Relaxed structures from a DFT study of Si on Ge's site next to interstitial F in Ge (Fd-3m); at the measured lattice

They can include metastable forms, forms that only their symmetry keeps from distorting, and reference structures, such as a clean host or a free molecule. Many lattices were held, and may come from another functional. Learned potentials proposed many of the starting structures, and made any amorphous part.

A supercell with the defect (1 F, 63 Ge and 1 Si atoms, charge -1), relaxed in r2SCAN:
65
Lattice="-11.3141 0.0001 0 -0.0001 11.3155 0 0 0 -11.3156" pbc="T T T"
Ge -10.587 0.726 -10.627
Ge -4.89 0.699 -10.601
Ge -2.08 3.548 -10.604
Ge -7.786 3.596 -10.601
Ge -10.602 6.376 -10.598
Ge -4.938 6.406 -10.604
Ge -7.76 9.213 -10.627
Ge -2.111 9.199 -10.598
Ge -6.346 2.14 -9.217
Ge -0.692 2.117 -9.191
Ge -9.22 4.951 -9.166
Ge -3.531 4.955 -9.206
Ge -6.369 7.794 -9.191
Ge -0.707 7.779 -9.185
Ge -9.178 10.623 -9.208
Ge -3.535 10.581 -9.166
Ge -7.76 0.726 -7.8
Ge -2.111 0.697 -7.784
Ge -10.635 3.535 -7.752
Ge -4.946 3.539 -7.781
Ge -7.789 6.375 -7.784
Ge -2.127 6.359 -7.767
Ge -10.597 9.203 -7.789
Ge -4.951 9.166 -7.752
Ge -9.195 2.117 -6.381
Ge -3.511 2.13 -6.378
Ge -6.356 4.975 -6.378
Ge -9.201 7.779 -6.364
Ge -6.369 10.606 -6.381
Ge -0.707 10.6 -6.364
Ge -0.742 4.935 -6.33
Ge -3.551 7.745 -6.33
Ge -10.602 0.697 -4.961
Ge -4.939 0.702 -4.992
Ge -7.783 3.547 -4.992
Ge -7.789 9.199 -4.961
Ge -2.178 3.552 -4.894
Ge -4.934 6.309 -4.894
Ge -10.619 6.359 -4.945
Ge -2.128 9.181 -4.945
Ge -6.357 2.129 -3.627
Ge -0.693 2.13 -3.56
Ge -6.356 7.793 -3.56
Ge -9.18 4.955 -3.54
Ge -0.742 7.744 -3.52
Ge -9.22 10.581 -3.537
Ge -3.532 10.621 -3.54
Ge -3.692 4.794 -3.379
Ge -7.787 0.698 -2.181
Ge -2.08 0.703 -2.133
Ge -10.605 3.539 -2.125
Ge -2.178 6.308 -2.137
Ge -7.783 6.406 -2.133
Ge -10.635 9.166 -2.121
Ge -4.947 9.195 -2.125
Si -5.156 3.329 -1.917
F -6.175 2.31 -0.9
Ge -9.169 2.14 -0.725
Ge -3.445 2.13 -0.715
Ge -6.356 5.041 -0.715
Ge -0.693 4.975 -0.715
Ge -9.195 7.795 -0.702
Ge -3.511 7.793 -0.715
Ge -6.346 10.631 -0.725
Ge -0.691 10.606 -0.702

A supercell with the defect (1 F, 63 Ge and 1 Si atoms, charge -1), relaxed in PBEsol:
65
Lattice="-11.3141 0.0001 0 -0.0001 11.3155 0 0 0 -11.3156" pbc="T T T"
Ge -10.591 0.723 -10.624
Ge -4.894 0.702 -10.603
Ge -7.784 3.592 -10.603
Ge -2.081 3.551 -10.608
Ge -10.6 6.371 -10.602
Ge -4.935 6.405 -10.608
Ge -7.763 9.209 -10.624
Ge -2.115 9.201 -10.602
Ge -6.352 2.134 -9.214
Ge -0.696 2.119 -9.193
Ge -9.219 4.946 -9.167
Ge -3.535 4.951 -9.205
Ge -6.367 7.79 -9.193
Ge -0.706 7.781 -9.194
Ge -9.184 10.618 -9.203
Ge -3.54 10.582 -9.167
Ge -7.763 0.723 -7.795
Ge -2.115 0.701 -7.786
Ge -10.634 3.536 -7.752
Ge -4.949 3.537 -7.781
Ge -7.785 6.371 -7.786
Ge -2.123 6.363 -7.777
Ge -10.601 9.2 -7.785
Ge -4.95 9.167 -7.752
Ge -9.193 2.119 -6.376
Ge -3.511 2.134 -6.375
Ge -6.352 4.976 -6.375
Ge -9.192 7.781 -6.367
Ge -6.367 10.607 -6.376
Ge -0.706 10.608 -6.366
Ge -0.739 4.943 -6.333
Ge -3.543 7.748 -6.334
Ge -10.6 0.701 -4.957
Ge -4.935 0.706 -4.991
Ge -7.779 3.551 -4.991
Ge -7.785 9.201 -4.957
Ge -2.177 3.564 -4.895
Ge -4.922 6.31 -4.895
Ge -10.61 6.363 -4.948
Ge -2.124 9.191 -4.948
Ge -6.36 2.126 -3.62
Ge -0.697 2.134 -3.561
Ge -6.352 7.789 -3.561
Ge -9.182 4.952 -3.537
Ge -0.739 7.748 -3.529
Ge -9.219 10.582 -3.532
Ge -3.535 10.619 -3.537
Ge -3.694 4.792 -3.378
Ge -7.784 0.702 -2.177
Ge -2.081 0.706 -2.137
Ge -10.606 3.537 -2.122
Ge -2.177 6.31 -2.15
Ge -7.779 6.405 -2.137
Ge -10.634 9.167 -2.121
Ge -4.949 9.195 -2.122
Si -5.15 3.336 -1.921
F -6.194 2.291 -0.878
Ge -9.172 2.134 -0.72
Ge -3.451 2.126 -0.712
Ge -6.36 5.035 -0.712
Ge -0.697 4.976 -0.719
Ge -9.193 7.79 -0.704
Ge -3.511 7.789 -0.719
Ge -6.352 10.629 -0.72
Ge -0.696 10.607 -0.704

A supercell with the defect (1 F, 63 Ge and 1 Si atoms, charge -1), relaxed in RPBE:
65
Lattice="-11.3141 0.0001 0 -0.0001 11.3155 0 0 0 -11.3156" pbc="T T T"
Ge -10.59 0.724 -10.625
Ge -4.886 0.698 -10.599
Ge -7.788 3.6 -10.599
Ge -2.08 3.554 -10.608
Ge -10.599 6.372 -10.602
Ge -4.932 6.406 -10.608
Ge -7.762 9.211 -10.625
Ge -2.114 9.201 -10.602
Ge -6.351 2.134 -9.216
Ge -0.697 2.118 -9.195
Ge -9.226 4.947 -9.161
Ge -3.536 4.951 -9.205
Ge -6.368 7.79 -9.195
Ge -0.705 7.781 -9.194
Ge -9.183 10.618 -9.203
Ge -3.539 10.575 -9.161
Ge -7.762 0.724 -7.796
Ge -2.114 0.7 -7.787
Ge -4.95 3.536 -7.78
Ge -7.785 6.372 -7.787
Ge -2.124 6.363 -7.778
Ge -10.601 9.2 -7.786
Ge -10.639 3.533 -7.747
Ge -4.953 9.162 -7.747
Ge -9.192 2.118 -6.376
Ge -3.508 2.134 -6.376
Ge -6.351 4.978 -6.376
Ge -9.193 7.781 -6.367
Ge -6.368 10.609 -6.375
Ge -0.705 10.608 -6.367
Ge -0.742 4.945 -6.33
Ge -3.541 7.745 -6.33
Ge -10.599 0.701 -4.958
Ge -4.932 0.707 -4.992
Ge -7.778 3.554 -4.992
Ge -7.785 9.201 -4.958
Ge -2.179 3.566 -4.893
Ge -4.92 6.307 -4.893
Ge -10.608 6.363 -4.948
Ge -2.124 9.192 -4.948
Ge -6.356 2.13 -3.62
Ge -0.696 2.134 -3.564
Ge -6.351 7.79 -3.564
Ge -9.182 4.951 -3.536
Ge -0.742 7.745 -3.53
Ge -9.226 10.575 -3.533
Ge -3.535 10.619 -3.536
Ge -3.698 4.788 -3.374
Ge -7.788 0.698 -2.185
Ge -2.179 6.307 -2.151
Ge -2.08 0.707 -2.139
Ge -10.606 3.536 -2.122
Ge -7.778 6.406 -2.139
Ge -10.639 9.162 -2.119
Ge -4.95 9.195 -2.122
Si -5.142 3.344 -1.93
F -6.198 2.288 -0.876
Ge -9.171 2.135 -0.72
Ge -3.451 2.13 -0.716
Ge -6.356 5.035 -0.715
Ge -0.696 4.978 -0.72
Ge -9.192 7.79 -0.703
Ge -3.508 7.79 -0.72
Ge -6.351 10.63 -0.72
Ge -0.697 10.609 -0.703
